| crystal | case | functional | remark | lower limit of log10 of the uptake rate on Mo(110) over that on AlN (250 °C) | upper limit of log10 of the uptake rate on Mo(110) over that on AlN (250 °C) |
|---|---|---|---|---|---|
| pristine Mo(110) against AlN(0001) whose top-layer Al atoms carry NH2 (75%) or NH3 (25%) | initial uptake of MoCl5 after the inhibitor butylphosphonic acid (100 Pa; a layer with a one-molecule gap in each cell wherever it stays), p_precursor = 10 Pa | transition-state theory on rev-vdW-DF2//r2SCAN+rVV10 (no better than guessing on published processes) | this method missed its lab check on sticking probabilities; first steps on ideal surfaces, not a film's selectivity; the limits are for a further step that takes 1 s or no time; this approach missed its lab check on selectivity | -0.6 | 4.6 |